When an Al substitutional on Zn (AlZn) in Ba$_2$ZnN$_2$ (space group #139) (in the growth that favours it most) is calculated with r2SCAN with HSE06 band edges, the defect formation energy with E$_F$ halfway between the VBM and CBM is 1.32 eV.

We ran r2SCAN meta-GGA on the (110) surface of Hf3SiO8 (space group P-43m) (ending in HfSiO4 over 2 O, from the bulk band edges) and found that its ionization energy is 7.06 eV.

We ran r2SCAN meta-GGA on a self-localized electron in Ca$_2$AgBiS$_4$ (space group #42) (remark: no self-trapped carrier was found) and found that its polaron binding energy is 0.00 eV.

We ran r2SCAN+rVV10 on the (10-10) surface of Ba2Zn2Bi2O (space group P63/mmc) (ending in Ba (out of 4 Ba) over Zn2O (out of Zn2Bi2O), 2 Bi (out of Zn2Bi2O), 3 Ba (out of 4 Ba) and Zn2Bi2O) and found that its specific surface energy is 1.00 J/m².

We ran r2SCAN meta-GGA on the (0 1 0) face of Ca$_3$SiN$_3$F (space group #15) (terminated by 2 Ca, with 2 N beneath) and found that its depth of empty surface states below the conduction band minimum is 1.37 eV and its isotropic part of the surface stress tensor (positive for tension) is 1.3 N/m.

We ran PBE0 on W on Hf's site next to interstitial H in monoclinic HfO2 (space group P21/c) (remark: some electrons of W_Hf–H_i(-2) may be the host's own) and found that its E(-/2-) - E$_{VBM}$ is 5.40 eV.

When the (1 1 0) face of ordered Hf$_{0.875}$Zr$_{0.125}$O$_2$ (space group #1) (terminated by 4 O, with 2 O and 2 Hf beneath, from the bulk band edges) is calculated with r2SCAN meta-GGA, the CBM depth below vacuum is 1.55 eV.

When a neutral vacant Y site (VY) in YSc$_5$N$_6$ (space group #12) (Y-rich) is calculated with r2SCAN meta-GGA, the E$_f$ (unrelaxed) is 9.83 eV.